First-principles data

| Formula | Space group | System | Theory | Result |
|---|---|---|---|---|
| MgLuF5 | C2/c | - | hybrid DFT (HSE06) | calculated smallest direct gap 9.370 eV |
| Co4Ru2NbTa | Pmm2 | - | DFT (PBEsol) | formation energy -0.20 eV/atom |
| Zn3HgS3Te | R3m | - | DFT (PBEsol) | formation energy -0.50 eV/atom |
| NbAs | I4_1md | [100]–[001] shear strain: +0.75% | DFT (LDA) | energy relative to the unstrained cell 0.140 meV/atom; shear stress 0.499 GPa |
| C18H12N2Se2 | P-1 | - | rVV10 | volume 10.6 Å³/atom |
| Pb2BaTe3 | P-3m1 | ε_biax = -1% in the (0001) plane | hybrid DFT (HSE06) | volume 37.1 Å³/atom |
| MgSr2Te3 | P-3m1 | - | DFT (PBEsol) | calculated band gap 1.53 eV |
| Co2Fe2Mn3 | Fmmm | at 1.5 GPa | DFT (r2SCAN) | net magnetic moment 2.87 μB/atom |